{"compound": "In₃GaP₂As₂", "space_group": "P4̄m2, no. 115", "system": "cadmium substituting for indium (site 3 of 3), 1-in-12 replacement", "method": "DFT-PBEsol", "computed E_LUMO − E_HOMO [eV]": 0.000}
{"compound": "KRb₃AuBr₂Cl", "space_group": "Pm, no. 6", "method": "PET-OMAD-S (machine-learned potential)", "E_form [eV per atom]": -1.41}
{"compound": "CaCoF₄", "space_group": "I4₁/a, no. 88", "system": "(101) facet, thickness t = 9.4 Å", "method": "PBEsol+U", "maximum local spin moment [Bohr magnetons]": 2.745}
{"compound": "Sc₂VC₂", "space_group": "C2/c, no. 15", "system": "(010) facet, thickness t = 9.7 Å", "method": "PET-MAD-S 1.6 (machine-learned potential)", "surface energy per unit area [J m⁻²]": 2.21}
{"compound": "AcLaTl₂Te₂Se₂", "space_group": "P2/m, no. 10", "method": "hybrid DFT (HSE06)", "E_form [eV per atom]": -1.45}
{"compound": "Co4PtNi4", "space_group": "I4/mmm", "system": "neutral Co vacancy, 27-atom cell", "method": "DFT (r2SCAN)", "mean outward NN displacement Δr around the defect [Å]": -0.011, "maximum change in position of a host atom [Å]": 0.064}
{"compound": "V₃Mo", "system": "(100) slab, ~9 Å slab cut parallel to {100} of the cubic parent structure, with Nb occupying the outermost V sites", "method": "HISS", "density of states within about 0.2 eV of the Fermi energy [states/eV per atom]": 0.720}
{"compound": "CsSnSb", "space_group": "P63mc", "method": "PET-OMat-S (machine-learned potential)", "remark": "without LO-TO splitting", "top zone-centre optical mode [cm⁻¹]": 157}
{"compound": "Be₄B", "space_group": "P4/nmm, no. 129", "system": "neutral boron vacancy, supercell size: 40 atoms", "method": "MS-B86bl", "density of states within about 0.4 eV of the Fermi energy [states/eV per atom]": 0.128}
{"compound": "Nb₂Rh₃Zn", "space_group": "P4/mmm, no. 123", "system": "(110) facet, thickness t = 8.1 Å", "method": "v2-sregTM", "density of states within about 0.2 eV of the Fermi energy [states/eV per atom]": 0.883}
{"compound": "YRhNiB₂C", "space_group": "I4̄m2, no. 119", "system": "neutral carbon interstitial, 30-site supercell, all Δμ = 0 relative to the elemental phases", "method": "vdW-DF2", "remark": "doubtful: it includes the strain energy of another functional's geometry", "E_form [eV]": 3.13}
{"compound": "WMoGe₂Si₂", "space_group": "Amm2, no. 38", "system": "(010) facet, thickness t = 9.2 Å", "method": "DFT (r2SCAN)", "computed energy gap [eV]": 0.00}
{"compound": "ordered Si₀.₅Ge₀.₃Sn₀.₂", "space_group": "Imm2, no. 44", "system": "neutral germanium-on-tin antisite defect (next to 2 Ge and 2 Si), 30-site supercell, all Δμ = 0 relative to the elemental phases", "method": "PET-MAD-S 1.6 (machine-learned potential)", "E_form [eV]": -0.27}
{"compound": "BaMn₃As₃", "space_group": "P6₃/m, no. 176", "system": "(101̄0) facet, thickness t = 15.0 Å", "method": "EV93", "remark": "doubtful", "work function Φ [eV]": 2.76}
{"compound": "UIrSi₃", "space_group": "I4mm, no. 107", "system": "(100) facet, thickness t = 8.2 Å", "method": "MACE-MPA-0 (machine-learned potential)", "surface energy per unit area [J m⁻²]": 1.49}
{"compound": "Ca₂CdO₃", "space_group": "P3̄m1, no. 164", "system": "(101̄0) facet, thickness t = 5.9 Å", "method": "HSEsol", "conduction band minimum below the vacuum level [eV]": 2.78}
{"compound": "TbAl₂Si₂", "space_group": "P3̄m1, no. 164", "method": "HISS", "remark": "doubtful: the run may have ended in a false, metastable or unconverged electronic or spin state", "net magnetic moment μ [Bohr magnetons per atom]": 1.13}
{"compound": "ordered Ta₀.₂₅Nb₀.₇₅S₂", "space_group": "R3̄m, no. 166", "method": "r2SCAN+D3(BJ)", "E_form [eV per atom]": -1.25}
{"compound": "RuCo2CuAl4", "space_group": "I4/mmm", "system": "(100) surface, 3.9 Å film", "method": "hybrid DFT (HSE06)", "remark": "doubtful: it includes the strain energy of another functional's geometry", "surface energy per unit area [J m⁻²]": 1.55}
{"compound": "Ga₆Al₂N₅P₃", "space_group": "Pm, no. 6", "system": "carbon substituting for phosphorus (site 1 of 3), 1-in-6 replacement", "method": "r2SCAN+rVV10", "remark": "doubtful", "net spin magnetization integrated over the cell [Bohr magnetons]": 0.112, "maximum local spin moment [Bohr magnetons]": 0.070}
{"compound": "Cs2TaBr4I2", "space_group": "I4/mmm", "method": "DFT (r2SCAN)", "arithmetic mean of the Voigt and Reuss shear moduli [GPa]": 6.11, "Hill Young's modulus E_H [GPa]": 15.48, "single-crystal elastic constant C11 [GPa]": 20.86, "single-crystal elastic constant C12 [GPa]": 5.01, "single-crystal elastic constant C13 [GPa]": 8.06, "single-crystal elastic constant C33 [GPa]": 15.57}
{"compound": "Mg₂La₃Pt₂AuIn", "space_group": "Amm2, no. 38", "system": "(010) facet, thickness t = 13.2 Å", "method": "HISS", "density of states within about 0.2 eV of the Fermi energy [states/eV per atom]": 0.616}
{"compound": "KAgHfF₆", "space_group": "P312, no. 149", "system": "neutral silver interstitial, supercell size: 27 atoms", "method": "DFT (r2SCAN)", "maximum change in position of a host atom [Å]": 0.885}
{"compound": "Ag₈In", "space_group": "I4/mmm, no. 139", "system": "(100) facet, thickness t = 4.3 Å", "method": "HSEsol", "computed energy gap [eV]": 0.00}